BaLaS₂F (#129), (100) surface, d_slab = 4.2 Å
functional: DFT (PBEsol)
ionization potential: 5.28 eV

CdSeO4 (Pmn21), (100) surface, 9.9 Å film
functional: HSE06@PBE
ionization potential: 9.23 eV

β-Sr₂GeN₂, (110) surface, d_slab = 7.3 Å
functional: DFT (PBEsol)
ionization potential: 2.66 eV

CuBiO₂ (#12), (010) surface, d_slab = 5.4 Å
functional: AM05
ionization potential: 4.31 eV